Calculated properties

1. Cs₂YbI₂Br₂ [I4/mmm]: GGA-PBEsol PBEsol gap of the bands other than f, at the valence in the Hubbard-I limit 4.0 eV